compound, method, nearest-neighbor Cu distance at the lowest-energy site [angstrom], "vertical adatom height in the most favourable adsorption site, referenced to the clean surface's outermost atom [angstrom]", Bader charge in the most favourable adsorption site [e], "abs(ms) of the adatom from Hirshfeld partitioning, lowest-energy adsorption site [μ_B]"
isolated Ni adatom on Cu(100) under 1.5% biaxial tensile strain, r²SCAN+rVV10, 2.34, 1.46, 0.00, 0.93